First-principles data

Al2SbAs in R3m by GGA-PBEsol -> volume 26 Å³ per atom
Au4O3S3 in C2 by LDA (remark: doubtful) -> mean electronic relative permittivity 14.04, long-wavelength refractive index (mean over directions) 3.748